With rev-vdW-DF2, we obtain for Ti(cyclo[CCHCHCHCH])(N(CH3)2)3 adsorbed on Si-terminated C49-TiSi2(021) (axes a < c < b) a shortest Ti–Si bond length between adsorbate and surface of 3.10 Å, a shortest N–Si bond length between adsorbate and surface of 1.92 Å, a shortest C–Si bond length between adsorbate and surface of 1.94 Å, a shortest C–Ti bond length between adsorbate and surface of 2.56 Å, a longest Ti-N bond length in the adsorbate of 2.22 Å and a longest C-N bond length in the adsorbate of 1.48 Å.